1. amorphous In-Zn-O with In:Zn = 1:3, In atom (bonded to 6 O at 2.14 to 2.36 Å), defect-free, quenched sample 4: DFT-r2SCAN (remark: such values missed their lab check, which had only other elements; a learned potential made the glass) nuclear quadrupole interaction constant C_Q(¹¹⁵In) -176 MHz, ηQ 0.86
2. clean Si(001)-2×1, with its top layer of Sb, neutral Al atom on Si's site, 2.36 nm² cell: r2SCAN+rVV10 (remark: this method missed its lab check) segregation energy from the ninth to the second atomic layer, negative if favourable -0.48 eV, E_seg, 9th → 3rd layer, between dimer rows (negative if favorable) -0.33 eV, E_seg, 9th → 4th layer, between dimer rows (negative if favorable) -0.19 eV, ΔE(9→4) under a dimer row, negative when favorable 0.11 eV, segregation energy from layer 9 to layer 6, negative if favorable -0.02 eV
3. gaseous Al(NEtMe2), name: (ethyldimethylamine)aluminium: binary-encounter-Bethe (BEB) theory on Hartree-Fock orbitals with an ωB97M-V threshold (remark: not checked against measurements) electron-impact total ionization cross section (TICS) at 8 eV 3.34 Å², electron-impact total ionization cross section (TICS) at 10 eV 4.96 Å², electron-impact total ionization cross section (TICS) at 12 eV 6.21 Å², electron-impact total ionization cross section (TICS) at 15 eV 7.77 Å², electron-impact total ionization cross section (TICS) at 20 eV 10.9 Å², electron-impact total ionization cross section (TICS) at 30 eV 15.2 Å²
4. low-density non-crystalline InGaZnO4 (mass density 5.53 g/cm³), O atom (of a hydroxyl; neighbours In at 2.10 Å (which has 5 O), In at 2.10 Å (6 O); H at 0.990 Å; 0.99 Å from the defect) at interstitial H (charge +1; as a hydroxyl; nearest metals Ga at 2.5 Å, In at 2.7 Å, In at 2.7 Å, In at 2.8 Å and Zn at 3.1 Å), 1 eV broadening, energy scale calibrated to ZnO's measured peak: r2SCAN with half a core hole (remark: not checked against measurements; a learned potential made the glass) absolute height of the 1st of 2 peaks in the oxygen K-edge absorption spectrum 0.59 Mb, maximum cross-section σ_max of O K-edge absorption peak 2 of 2 1.37 Mb
5. gas-phase dissociative electron attachment e⁻ + La(iPr-fmd)2 → La(iPr-fmd) + iPr-fmd⁻, iPr-fmd: N,N'-diisopropylformamidinato: ωB97M-V//ωB97X-D3(BJ) (remark: not checked against measurements; a ground state's spin is unsure) 0 K thermochemical limit for the reaction 2.70 eV
6. Sr7Au3 (space group P6_3mc), r2SCAN structure: DFT-HSE06 mean Fermi velocity vF 3.47 ×10⁵ m/s
7. single Cr atom on freestanding monolayer 1H-MoS2 with an O_S substitutional defect in the upper face: RPBE on r2SCAN+rVV10 geometries (remark: not checked against measurements; the path crosses beside the opening; assumes that the spin changes freely) out-of-plane diffusion barrier across the sheet from the top side, from the landing site 2.66 eV, Ea for penetration of the sheet from below, from the landing site 2.62 eV, Eb for penetration through the sheet, from the most stable site 2.71 eV
8. free pair of neutral rubidium and molybdenum atoms, lowest electronic state found, positive if the Mo end is positive: scalar-relativistic r2SCAN (remark: the basis may hold a barely bound electron too tightly) electric dipole moment at an internuclear distance of 0.35 Å -2.08 D
9. a 5-atom Ir cluster on bare α-Al2O3(0001), unreacted with the surface: rev-vdW-DF2 (remark: the same calculation in r2SCAN+rVV10 missed its lab check; the flat form isn't level) energy of the heaped or upright form less the flat-lying form -0.13 eV
10. CH2CH* + O* → C2H2* + OH* on Mo(321): optB88-vdW//rev-vdW-DF2 (remark: the same calculation in rev-vdW-DF2 missed its lab check) ΔE‡ from the separately adsorbed reactants 1.26 eV
11. I transfer from Al(CH3CH(CH2)CH3)3I* to the Al-terminated γ-TiAl(110) surface to give Al(CH3CH(CH2)CH3)3* and I*: harmonic transition-state theory on optB88-vdW//rev-vdW-DF2 (remark: the same calculation in rev-vdW-DF2 missed its lab check on barriers) log₁₀ of the forward rate constant kf (s⁻¹) at 200 °C 10.5, log₁₀ of the forward rate constant kf (s⁻¹) at 300 °C 10.9, log₁₀ of the forward rate constant kf (s⁻¹) at 400 °C 11.2, base-10 logarithm of the per-site reverse rate constant in s⁻¹ at 300 °C and unit coverages 13.1
12. c-BN, S substitutional on N (SN), charge +1, atom: B with 3 N at 1.53 Å and 1 S at 1.78 Å, 1.8 Å from the defect: PBEsol ΔSCF on r2SCAN geometries (remark: such values missed their lab check, which had only other elements) B 1s core-level shift relative to the perfect crystal 0.59 eV
13. amorphous In-Ga-Zn-O (In:Ga:Zn = 5:1:3), Zn atom (bonded to 4 O; 3.88 Å from the defect) at an O vacancy (charge +2; the missing O was bonded to 3 In and 1 Ga; nearest metals In at 2.3 Å, In at 2.3 Å, Ga at 2.5 Å, In at 2.6 Å and In at 3.4 Å): DFT-r2SCAN (remark: such values missed their lab check; a learned potential made the glass; the sign means little, as η is near 1) ⁶⁷Zn quadrupolar coupling constant C_Q -12.0 MHz, ηQ 0.99
14. polar orthorhombic HfO2 (space group 29) with cation-site In at 6.25% and compensating O vacancies on 1.56% of the O sublattice, (001) film at +2% biaxial strain, one quasi-random Hf30In2O63 cell: DFT (LDA) (remark: not checked against measurements) mean static k value at fixed strain 22.7, out-of-plane static dielectric constant at fixed strain 22.7, average high-frequency dielectric constant ε∞ 5.12, ε11^S (static, a = long axis) 20.0, εb at fixed strain (static) 25.5, εc at fixed strain (static, polar axis) 22.7
15. reaction N2H4* + F* → NH2NH* + HF* on Ir(111) precovered with 11.6 F per nm², 1.03 nm² cell: harmonic transition-state theory on rev-vdW-DF2 (remark: this method missed its lab check on clean surfaces' barriers; a lower minimum lies just before the saddle; may be too fast, as any rise to the separated fragments isn't counted) log10(kf/s⁻¹) at 200 °C, per site at unit coverages 7.1, log10(kf/s⁻¹) at 300 °C, per site at unit coverages 8.2, log10(kf/s⁻¹) at 400 °C, per site at unit coverages 9.0
16. amorphous TiO2 with 4.1 OH per nm², reaction Ru(tmm)(CO)3 → Ru(tmm)(CO)2* + CO (Ru(tmm)(CO)3 = tricarbonyl(trimethylenemethane)ruthenium) at a full inhibitor layer of ethanol (bound by EtOH + OH* → C2H5O* + H2O; 4.1 per nm²), 1.46 nm² cell: ωB97M-V//r2SCAN+rVV10 (remark: not checked against measurements; one patch of a glass that a learned potential made) ΔETS (vs. separated reactants) 1.12 eV, reaction barrier from the adsorbed state 1.87 eV, reaction energy to the adsorbed products, relative to the separated reactants 0.42 eV, overall energy change of reaction from isolated reactants to isolated products 0.63 eV
17. rutile-structured TiO2 with 2 scandium substituted for titanium and 1 missing oxygen atom per 8 formula units, lowest arrangement found, (001) film at 0% biaxial strain, space group Imm2, the ideal rutile cell's axes a ≤ b: DFT-PBEsol (remark: not checked against measurements) length of lattice vector a 4.650 Å, unit cell parameter b 4.650 Å, unit cell parameter c 3.045 Å, Vf.u. 32.85 Å³, max(abs(α − 90°), abs(β − 90°), abs(γ − 90°)) 3.8 °
18. β-ZrSi (space group Cmcm), r2SCAN structure, axes c < a < b: PBEsol + Boltzmann transport with a constant relaxation time (remark: the same calculation in r2SCAN missed its lab check on Hall coefficients for a constant mean free path; a component's sign depends on the scattering that is assumed) initial slope dρ_H/dB of the ordinary Hall resistivity for B ∥ a at 295 K (negative if electron-like) -10.7 ×10⁻¹⁰ m³/C, ordinary Hall coefficient for B ∥ b and ωcτ ≪ 1 at 295 K (RH < 0 for electrons) -2.75 ×10⁻¹⁰ m³/C, ordinary weak-field Hall coefficient at 295 K with the field along the c axis (negative for electron-like carriers) -20.2 ×10⁻¹⁰ m³/C, ordinary Hall coefficient R0 in the weak-field limit at 295 K, averaged over directions (negative for electron-like carriers) -11.2 ×10⁻¹⁰ m³/C
19. Cl impurity at the Σ7 (321)[-111] symmetric tilt grain boundary of face-centered cubic Cu, one solute atom per 0.96 nm²: RPBE (remark: the same calculation in r2SCAN missed its lab check) min E_seg vs. substitutional solute in bulk Cu (E_seg < 0: segregation favored) -0.85 eV
20. α-cristobalite SiO2(101) slab bearing 4.9 single silanols (≡Si-OH) per square nanometer of surface, band of the Si-O stretch of OH bonded to Si (mixed with the motion of the slab's own bonds; one mode per cell) at the reacting site after the step O-HfCl3* + H2S → O-HfCl2(SH)* + HCl (earlier: HfCl4 binds at O-H and loses Cl as HCl), 1.6 nm² cell: DFT-PBEsol (remark: the product may have lower forms) average length of the bonds undergoing the stretching vibration 1.624 Å
21. 4H-SiC, Be substitutional on C (BeC), 4H polytype, quasi-cubic (k) C site, charge -2, no free-carrier scattering, 1e20 defects/cm³, 300 K, relaxation-time approximation: r2SCAN + T-matrix and Boltzmann transport (remark: this method missed its lab check on dopants that give free carriers; the defect's scattering is probably a little low; the change in the bonds probably reaches beyond the atoms calculated) phonon frequency at 50% cumulative lattice thermal conductivity 3.8 THz, phonon MFP at 50% thermal conductivity accumulation 980 nm
22. 2H-WS2 (space group P63/mmc), interstitial K: r2SCAN+rVV10 Q_Bader(K), q = +1 0.75 e
23. β-Si3N4(0001) (6.0 NH2/nm², 6.0 NH/nm²), O atom (bonded to C and Ti; accepting an H bond from N; one of 4 alike) of intact adsorbed Ti(OiPr)4, coverage 0.67 per nm²: PBEsol ΔSCF on r2SCAN+rVV10 geometries (remark: its lab check passed, but had no case like this) O 1s binding energy (referenced to the vacuum level of the adsorbate-free surface, calibrated to one measured line) 534.96 eV
24. amorphous SiOCN network in which 11% of the atoms are hydrogen (simulation cell Si40O40N18C10H14), one N2 molecule, at one cell's bottleneck, in a ring of 11 Si, 2 C, 2 N and 7 O atoms, centred 2.24 Å from the nearest atom of the undisturbed glass, closest contact N to H 2.41 Å, at the transition state: r2SCAN+rVV10 (remark: the glass is a bond-switching model; for the intact gas, which may also react with the glass) molecular Bader charge -0.02 e, bond length of the molecule 1.113 Å, greatest distance moved by any atom of the glass 0.16 Å, deformation energy of the glass 0.07 eV